Calculated properties

Compound  Symmetry  System  Functional  Remark  Result
Pd₃Pt₉Al₄  Amm2  -  EAM (force field)  doubtful  cell volume per atom 14.9 Å^3/atom
Li₄SrAs₂  R3̄m  (112̄0) slab, 4.4 Å film  DFT-HSE06  -  VBM depth below vacuum 3.30 eV
MnNi2Zn  I4/mmm  -  DFT-HSE06  doubtful: the cells may be in different spin or electronic states, so their differences needn't come from the stated change  DOS within ~0.2 eV of EF 0.277 states/eV per atom; spin polarization around the Fermi energy -9.89 %
KICl₂  R3̄m  -  DFT-r2SCAN  -  unit-cell parameter a 4.983 Å; c-axis length 23.33 Å
ordered In₀.₇₅Ga₀.₂₅Te₀.₁₂₅Se₀.₆₂₅S₀.₂₅  Cm  -  PBEsol+D3  doubtful: it includes the strain energy of another functional's geometry  ΔE_mix vs. R3m In₃GaSe₃S and R3m In₃GaTe₃S 8.934 meV per atom
Sc6Al2PO11  P1  far pair  DFT-r2SCAN  doubtful: the reference from which the result counts may be unsound  pair interaction energy (negative = attractive) 0.113 eV
AgInSn  F4̄3m  (110) slab, 9.3 Å film  DFT-HSE06  -  electron work function 4.22 eV
ordered Ga₀.₈Al₀.₂As  I4̄  (100) slab, 13.5 Å film  DFT-PBEsol  -  mean nearest-neighbor separation 2.482 Å; slab thickness between the outermost nuclei 13.13 Å; minimum interatomic distance 2.429 Å
RbAsO₂  Pbcm  neutral Li interstitial, 32-atom cell  TASK  -  total spin magnetic moment of the cell 1.001 Bohr magnetons; largest on-site spin moment 0.167 Bohr magnetons
Ru₂Ir₂Co  R3m  -  DFT-PBEsol  without LO-TO splitting  ω_max(Γ) 266 cm⁻¹
Cs₂ThCl₆  Fm3̄m  K incorporated on the Cs sublattice, 1 in 8  DFT-PBEsol  -  substitutional energy 0.48 eV
PdAg₂  I4/mmm  (001) slab, 11.8 Å film  WC  -  electron work function 4.28 eV
ordered HgS₀.₇₅Te₀.₁₂₅Se₀.₁₂₅  Pm  -  PET-OMat-S (machine-learned potential)  -  cell volume per atom 28.6 Å^3/atom
ordered CdS₀.₂₅Te₀.₇₅  Pmn2₁  -  rSCAN  -  calculated largest gap near EF 1.161 eV; calculated HOMO-LUMO energy gap ΔEHL 1.161 eV
Mg₂RhAl₄Ge₂  C2/m  neutral Ge vacancy defect, 36-atom cell  DFT (LDA)  -  DOS within ~0.4 eV of EF 0.279 states/eV per atom
MoSi2-type Au2Al  I4/mmm  (101) surface, 6.2 Å film  DFT-r2SCAN  -  surface energy 1.18 J m⁻²
Ni₂ZrGe₂  I4/mmm  Zn incorporated on the Ge sublattice, 1 in 10  PET-MAD-S 1.6 (machine-learned potential)  -  substitutional energy 0.79 eV
Ca₂Pt₃AlGe₄  P4̄m2  neutral Pt vacancy defect (5-fold site), 30-atom cell, from the pure elements  DFT-HSE06  doubtful: it includes the strain energy of another functional's geometry  ΔEf 2.11 eV
ZrTiI4  Cm  -  rVV10  -  cell volume per atom 31.6 Å^3/atom
Zr₂PtGa₂  P4/mbm  neutral Pt vacancy defect, 30-atom cell  DFT-PBEsol  -  DOS within ~0.4 eV of EF 0.527 states/eV per atom
Zr₄RhGa  I422  (100) slab, 16.6 Å film  DFT-r2SCAN  -  surface energy 1.95 J m⁻²
Mg4AuZn3  R-3m  (10-10) surface, 6.6 Å film  DFT-r2SCAN  -  electron work function 3.99 eV
Y2InSn2  P4/mbm  (100) surface, 7.7 Å film  DFT-HSE06  doubtful: it includes the strain energy of another functional's geometry  surface energy 0.76 J m⁻²
NaAlP₂S₆  Fdd2  -  DFT-PBEsol  -  calculated largest gap near EF 2.558 eV; calculated HOMO-LUMO energy gap ΔEHL 2.558 eV
HfTi₂Sb  -  (001)-oriented slab, about 8 Å thick (on the ordered crystal's own axes)  DFT-PBEsol  -  calculated bandgap 0.00 eV
ordered Mg₀.₅Hg₀.₅Te  Pmn2₁  (100) slab, 11.5 Å film  HISS+SOC  -  electron affinity χ 3.71 eV
Rb2PdO2  Cmc21  Cs substituting for Rb (4-fold site), 1 in 12  DFT-PBEsol  -  substitutional energy 0.15 eV
TaRhNi₂  Amm2  neutral C interstitial, 32-atom cell, from the pure elements  MACE-MPA-0 (machine-learned potential)  -  ΔEf 0.90 eV
ZnTiN₂  Pna2₁  (010) slab, 13.0 Å film  DFT-HSE06  -  surface energy 1.72 J m⁻²
BiSb₃Se₄Te₂  Cm  2D slab, 2 layers  HLE17  doubtful  electron affinity χ 5.77 eV
V₃Au₂  I4/mmm  (110) slab, 8.6 Å film  DFT-PBEsol  -  DOS within ~0.2 eV of EF 0.793 states/eV per atom
Cs₂Li₂TiTe₄  P2  -  DFT-PBEsol  -  orientationally averaged effective hole mass (harmonic average) 0.648 m₀